DFT results

With DFT-LDA, we obtain for a (001) thin film of In2CuLa (thickness ≈ 11 Å, indices referred to the ordered cell) a density of states within about 0.2 eV of the Fermi energy of 0.694 states/eV per atom.
With r2SCAN meta-GGA, we obtain for the (110) surface of SrLa2Ag (P4mm) (10.6 Å film) a density of states within about 0.2 eV of the Fermi energy of 1.107 states/eV per atom.